First-principles data

When the Fe5Pt2PdNi2 (110) surface [Pmmm, #47] (8.5 Å thick film) is calculated with PBEsol, the magnetic moment is 1.69 μB per atom. We ran PBEsol on the CoCu2 (001) surface [P2/m, #10] (6.2 Å thick film) and found that its magnetic moment is 0.51 μB per atom. When the Ti3Pd4In2 (10-10) surface [P-3m1, #164] (3.8 Å thick film) is calculated with HSE06, the magnetic moment is 0.44 μB per atom. When a (001) thin film of Ni4S (roughly 10 Å in thickness, outermost Ni sites occupied by Mn) is calculated with PBEsol, the magnetic moment is 0.87 μB per atom. When the (010) surface of Ag2Cr2SiS6 [C2/m] (10.2 Å film) is calculated with r²SCAN+rVV10 (remark: not the ground state), the magnetic moment is 0.55 μB per atom. We ran HSE06 on the FeCo2Pt5Ni2 (110) surface [P4/mmm, #123] (3.8 Å thick film) (remark: doubtful: the cells may be in different spin or electronic states, so their differences needn't come from the stated change) and found that its magnetic moment is 1.22 μB per atom. We ran PBEsol on the neodymium oxysulphide (11-20) surface [P-3m1, #164] (3.9 Å thick film) and found that its magnetic moment is 1.20 μB per atom. We ran r2SCAN on the Cr2As (001) surface [P4/nmm, #129] (18.7 Å thick film) and found that its magnetic moment is 1.87 μB per atom. When the TiPdIn (10-10) surface [P-62m, #189] (17.6 Å thick film) is calculated with PBEsol, the magnetic moment is 0.11 μB per atom. We ran PBEsol on the CaCoF4 (001) surface [I41/a, #88] (5.5 Å thick film) and found that its magnetic moment is 0.50 μB per atom. We ran PBEsol on the CrIr3 (311) surface [Pm-3m, #221] (5.7 Å thick film) and found that its magnetic moment is 0.46 μB per atom. We ran PBEsol on the FeCo2Pt (100) surface [I-4m2, #119] (5.4 Å thick film) and found that its magnetic moment is 1.77 μB per atom. We ran HSE06+D3(BJ) on Hf2VS4Te2 [C2/m, #12] and found that its magnetic moment is 0.20 μB per atom. We ran r2SCAN on the (001) surface of CoPd2 [Immm] (16.2 Å film) and found that its magnetic moment is 0.94 μB per atom. We ran AM05 on CaRuPb2O6 [P21/c, #14] and found that its magnetic moment is 0.13 μB per atom. When the trirutile Cr2TeO6 (001) surface (9.1 Å thick film) is calculated with r2SCAN, the magnetic moment is 0.44 μB per atom. When LaYMo2O8 [I-4m2, #119] is calculated with PBEsol+SOC, the magnetic moment is 0.16 μB per atom. When the (100) surface of UPS [P4/nmm] (5.6 Å film) is calculated with HISS, the magnetic moment is 0.78 μB per atom. When the (100) surface of Mn3Co4Ga [I4/mmm] (9.9 Å film) is calculated with PBEsol, the magnetic moment is 1.51 μB per atom. We ran HSE12s on the Fe5CoNi4 (110) surface [P4/mmm, #123] (3.5 Å thick film) and found that its magnetic moment is 2.26 μB per atom. When the PtFeO2 (11-20) surface [R-3m, #166] (5.6 Å thick film) is calculated with WC, the magnetic moment is 0.95 μB per atom. When the Nb2MoCo (110) surface [P4/mmm, #123] (4.5 Å thick film) is calculated with r2SCAN, the magnetic moment is 0.12 μB per atom. When CoPt2Pd [R-3m] is calculated with WC, the magnetic moment is 0.73 μB per atom. When the tetragonal Heusler FeRh2Sn (100) surface (4.1 Å thick film) is calculated with HSE06, the magnetic moment is 1.21 μB per atom.